DFT results

Within r²SCAN, quasi-harmonic to first order, cubic Au3Sb4Tm3 in I-43d is found to have a mean linear thermal expansion at 300 K by r2SCAN of 13.7 10⁻⁶/K, a mean linear thermal expansion from 300 to 1000 K by r2SCAN of 13.9 10⁻⁶/K, a mean Grüneisen parameter at 300 K by r2SCAN of 2.15 and a thermal pressure coefficient at 300 K by r2SCAN of 3.69 MPa/K.